tetragonal RhPt5 intermetallic (P4/mmm), (001)-plane biaxial strain: +4.5%, cell clamped out of plane by AM05 → mean density of states in a window of roughly ±0.2 eV centred on EF 2.091 states/eV per atom
monoclinic HfS2Br2 (C2/m), (001)-plane biaxial strain: +3% by HSE06+D3 → calculated Eg^dir 2.595 eV, mean in-plane stress (negative in compression) 2.482 GPa